Calculated properties

Calculations on a C atom (in C7H10HfN; bonded to H, 2 C and Hf; one of 5 alike) of the adsorbed product of the step O-Hf(C5H5)(NMe2)2* → O-Hf(C5H5)(NMeCH2)* + HNMe2 (earlier: HfCp(NMe2)3 binds at O-H and loses NMe2 as HNMe2) on (101) surface of α-cristobalite SiO$_{2}$ with a single-silanol density of 4.9 nm⁻² (adsorbed at a surface density of 0.61 × 10¹⁴ per cm²) with HSE06 ΔSCF on r²SCAN+rVV10 geometries (remark: its lab check passed, but had no case like this; the product may have lower forms) yield a C 1s core ionization energy (relative to the vacuum level of the surface with no adsorbate, calibrated using one experimental peak) of 289.97 eV.
With HSE06 ΔSCF on r²SCAN+rVV10 geometries, we obtain for a surface Ga atom (bonded to H and 3 O; 1.9 Å below the adsorbate-free surface's top heavy atom) beside reacted SiH(NMe2)3 (split into C6H18N3Si (on O and Zn) and H (on Ga)) on pristine am-InGaZnO$_{4}$ surface (adsorbed at a surface density of 0.86 × 10¹⁴ per cm²) (remark: its lab check passed, but had no case like this; one small patch, and a learned potential made the glass; its calibration, in a metal, may not carry over; other products may be lower) a Ga 2p3/2 core ionization energy (relative to the vacuum level of the surface with no adsorbate, calibrated using one experimental peak) of 1122.93 eV.